Simulation summary

At the r2SCAN+rVV10 level, a stepped Ir(100) surface with a single Sn adatom at a close-packed step shows a relative energy of the lower-edge step site (terrace = 0) of -0.169 eV.

According to r2SCAN+rVV10, Cu on Al's site in Al4Sb3As (space group P-43m) (an ordered alloy) has a net atomic charge of Cu from Bader analysis, defect charge state -2 of 0.05 e.

At the DFT-r2SCAN level, the Mn_Co + O_i defect complex in Co (cobalt) (space group Fm-3m, #225) (supercell size: 108 sites) (remark: not checked against measurements; r2SCAN overstates cobalt's moment; the functionals find different magnetic states) shows an Eb of the most stable configuration found (Eb > 0 for attraction) of 0.287 eV.

At the RPBE//rev-vdW-DF2 level, the reaction HCOOH* → HCOO* + H* on Ru(10-15) precovered with 8.9 CO per nm² (1.35 nm² cell) (remark: not checked against measurements; the layer rearranges into a higher form than its reference, and a lower one may exist; the search may have missed a lower arrangement of the layer) shows a reaction energy for separately adsorbed reactants and products of -0.33 eV.

According to DFT-HSE06, the (Al_Ga–N_i) defect complex in hexagonal gallium nitride (ground-state configuration in each charge state) (remark: it may have changed its form; not checked against measurements) has a thermodynamic transition level ε(0/-1) relative to the valence band maximum under +2% biaxial strain in the (001) plane of 2.197 eV.

According to rev-vdW-DF2//r2SCAN+rVV10, a neutral N atom on Ge's site in H/Ge(001)-(2×1) (1.28 nm² simulation cell) (remark: r2SCAN+rVV10 missed its lab check; includes a rearrangement of the surface; its electronic state is in doubt; may include the trapping of the dopant's carrier) has an E(layer 2) − E(layer 9) of -0.53 eV.

At the DFT-PBEsol level, In_5 adsorbed on pristine β-Mo2N(001) (most stable three-dimensional or standing geometry) shows a smallest In-In separation within the cluster of 2.83 Å, a shortest adsorbate–N(surface) distance of 2.45 Å, a net Bader charge of the cluster of 0.05 e, a total Hirshfeld spin moment of the cluster of 0.0 μ_B and a binding energy of the cluster to the surface, relative to the free cluster in the same frozen geometry (positive if bound) of 9.29 eV.

According to r2SCAN molecular dynamics, the recoil ejection of As from the surface of clean In0.5Ga0.5As(110) surface (outward normal kick of 7.593 eV, As site with 2 As-Ga and 1 As-In bonds to the surface, 0.18 Å down from the uppermost atom, 1.46 nm² surface cell at 0 K, one trajectory) has a perpendicular kinetic energy E⊥ of As at 13.38 fs of 6.76 eV, a perpendicular kinetic energy E⊥ of As at 24.6 fs of 5.43 eV, a perpendicular kinetic energy E⊥ of As at 40.1 fs of 3.72 eV, a perpendicular kinetic energy E⊥ of As at 58.76 fs of 2.36 eV, a perpendicular kinetic energy E⊥ of As at 80.89 fs of 1.60 eV and a perpendicular kinetic energy E⊥ of As at 106.05 fs of 1.14 eV.

At the LAK with a full core hole on r2SCAN geometries level, an O atom (neighbours Ga at 1.86 Å (which has 5 O), Ga at 1.90 Å (4 O), Zn at 2.04 Å (4 O), Zn at 2.17 Å (4 O)) in amorphous gallium-zinc oxide (1:5 Ga:Zn) (no defects, quench #6, broadening = 1 eV, energy calibrated to expt. ZnO peak) (remark: such values missed their lab check; a learned potential made the glass) shows an E_onset (O K-edge, σ = 0.25 Mb) of 532.79 eV, an O K-edge XAS intensity-weighted average energy (IWAE, 528–548 eV) of 538.73 eV, an energy of the 1st of 3 peaks in the oxygen K-edge X-ray absorption spectrum of 535.0 eV, a position of the 2nd of 3 oxygen K-edge absorption peaks of 540.2 eV and a position of the 3rd of 3 oxygen K-edge X-ray absorption peaks of 542.4 eV.

According to r2SCAN + T-matrix and Boltzmann transport, the N_i defect in 4H-silicon carbide (polytype 4H, defect charge -1, defect conc. 1E20/cm3, excl. free-carrier scattering, directional avg.) (remark: this method missed its lab check on dopants that give free carriers; the defect's scattering is probably a little low) has a κ_lat at room temperature with defect-induced IFC changes alone (defect mass set to zero) of 203 W/m·K.

According to CCSD(T)//ωB97X-D3(BJ), NbF5 + Ga(CH3)3 → Nb(CH3)F4 + Ga(CH3)2F (gas-phase ligand exchange) (remark: not checked against measurements) has a ΔH of reaction at 298 K of 28.8 kJ/mol.

According to DFT-r2SCAN, an O atom (bonded to 2 In and 2 Zn; to 2 In and 1 Zn without the defect; 3.12 Å from the defect) at interstitial H (charge -1; as H on metal; nearest metals Zn at 1.6 Å, Zn at 2.2 Å, Zn at 2.7 Å, In at 2.8 Å and Zn at 3.0 Å) in amorphous indium-zinc oxide (2:1 In:Zn) (remark: not checked against measurements; a learned potential made the glass; usually not the lowest form at this charge; includes a lasting rearrangement of the glass; without the cell's charged background, about 0.2 eV higher per unit of positive charge; with the core hole its sign may differ) has an O 1s BE shift (initial state only) vs. mean O BE of the defect-free film of 0.10 eV and an initial-state oxygen 1s core-electron binding energy minus that of the same atom without the defect of 0.08 eV.

According to optB88-vdW//rev-vdW-DF2, dissociation of adsorbed SiH3N(CH3)2 into SiH2N(CH3)2* and H* on Si-terminated TaSi2(10-12) bearing 3.9 N(CH3)2 per nm² (periodic surface cell of 1.53 square nanometres) (remark: the same calculation in rev-vdW-DF2 missed its lab check on clean surfaces' barriers; the layer rearranges into a higher form than its reference, and a lower one may exist; any barrier to entering the layer is left out; no saddle, as the path falls straight to the products) has an E_max(proposed path) − E(gas-phase reactant) of -0.31 eV.

At the RPBE//r2SCAN+rVV10 level, the reaction Al* + F* + CF3COOH(g) → Al(CF3COO)* + HF(g) at a top Al atom (originally bonded to 5 F) on α-AlF3(01-12) at its fivefold site (1.92 nm² cell) (remark: not checked against measurements) shows a reaction energy of the ligand's uptake of -0.36 eV.

At the DFT-r2SCAN level, titanium-doped HfO2 in the polar Pca2_1 phase, Ti on 12.5% of cation sites ((111) film, +2% biaxial strain, Hf28Ti4O64 SQS cell, homogeneous polarization switching via the tetragonal phase) (remark: not checked against measurements; the tetragonal structure is distorted) shows a polarization switching barrier of 49.0 meV per formula unit, a total energy change on polarization reversal with the dopant configuration frozen of 14.2 meV per formula unit and a Ps along c (ΔP/2) of 38.6 μC/cm2.

According to harmonic transition-state theory on rev-vdW-DF2, the reaction Ru(C6H6)(chd)* → Ru(cyclo[CH2CHCHCHCHCH])(C6H6)* + H* on Al/Ru-terminated RuAl(110) (chd: 1,3-cyclohexadiene) (remark: this method missed its lab check on barriers; an adsorbate's ring lies on the surface, and has nearly left its metal; the barrier may be too low, as DFT didn't follow the whole path) has a log10(k_rev/s⁻¹) at 300 °C, per site at unit coverages of -8.7.

According to PBEsol on HSE06 geometries, the (S_P–V_In) defect complex in zinc-blende indium phosphide (space group F-43m, #216) (charge 0, spin 1, about Cs symmetry, nucleus: P with 3 In at 2.55 to 2.56 Å, with the most spin, mean of 2 alike) (remark: the ground state is unsure) has a net spin within the atom's Voronoi cell of 0.596 electrons.

According to DFT-r2SCAN, an O atom (bonded to 3 In and 1 Ga; 3.71 Å from the defect) at interstitial H (charge -1; as H on metal; nearest metals In at 1.8 Å, Ga at 1.9 Å, Ga at 2.7 Å, Ga at 3.2 Å and In at 3.2 Å) in non-crystalline In–Ga–Zn oxide with [In]:[Ga]:[Zn] = 2:1:1 (remark: not checked against measurements; a learned potential made the glass; the structure isn't a minimum in HSE06; usually not the lowest form at this charge; includes a lasting rearrangement of the glass; without the cell's charged background, about 0.2 eV higher per unit of positive charge; with the core hole its sign may differ) has an O 1s BE shift (initial state only) vs. mean O BE of the defect-free film of 0.10 eV and an initial-state oxygen 1s core-electron binding energy minus that of the same atom without the defect of -0.02 eV.

According to r2SCAN+rVV10//rev-vdW-DF2, CH3NCH2 on Co/Si-terminated CoSi2(110) (remark: the same calculation in rev-vdW-DF2 missed its lab check on binding energies) has a harmonic-oscillator adsorption free energy at 10 Pa, 200 °C of -0.75 eV, a harmonic-oscillator adsorption free energy at 10 Pa, 300 °C of -0.49 eV and a harmonic-oscillator adsorption free energy at 10 Pa, 400 °C of -0.22 eV.

According to HISS, near-interface O interstitial in the m-HfO2(001)/a-SiO2 stack (z = 5.5 Å into a-SiO2 (z = 0 at interface 1), nearest bonded atoms 1 O at q = +2 and 2 Si at q = -2) (remark: one site in one model; a metastable level in HSE06; includes a wider rearrangement of the stack; not converged with the cell's size; its depth differs with its charge; the same calculation in HSE06 missed its lab check) has a height of the -1/-2 charge-state transition level above the valence band maximum of monoclinic HfO2 of 1.21 eV.

At the r2SCAN on HSE06 geometries level, the (C_Si–Na_i) defect complex in α-quartz silica (space group P3221, #154) (charge 0, spin 1/2, about C1 symmetry, nucleus: Si with 4 O at 1.61 to 1.62 Å, 2.9 Å from the atom with the most spin) (remark: the isotropic part lacks core polarization) shows an A_iso(²⁹Si) of -54.2 MHz and an axial component b of the ²⁹Si hyperfine tensor (A∥ = a + 2b) of -3.83 MHz.

At the RPBE level, a supported Ni_5 cluster on bare RuO2(110) (most favorable adsorption geometry found, cluster unreacted with the surface) (remark: the same calculation in r2SCAN+rVV10 missed its lab check; rests on an intact structure that is metastable against reacting with the surface; the slab's magnetism may be an artefact) shows a binding energy relative to separate adsorbed clusters of 3 and 2 atoms (positive if bound) of 1.88 eV.

At the DFT-r2SCAN level, the (La_Zr–V_O) defect complex in ordered Hf0.5Zr0.5O2 (space group Pc, #7) (polar orthorhombic phase, Hf and Zr in alternate (001) planes, charge +1, on the O site with 2 Zr at 2.04 to 2.16 Å and 1 Hf at 2.13 Å, atom: Hf with 6 O at 2.02 to 2.15 Å, 2.4 Å from the defect) shows a Hf Bader charge q (ground state) of 2.59 e and a Δq_Bader(Hf) relative to the pristine bulk of -0.07 e.

At the ωB97M-V/SMD//B3LYP-D4 level, the HCl-assisted oxidation by H2O2 in water of the Ge-Si bond in a GeH(OH)2-SiH3 cluster representing SiGe (stepwise oxidation mechanism, with 3 additional explicit waters, etchant as a preformed complex at 1 M) (remark: this method missed its lab check; no saddle was found, so a constrained structure stands in for it) shows an electronic energy of the second transition state (Ge–Si bond breaking) with respect to the isolated reactants of 2.2 kJ/mol.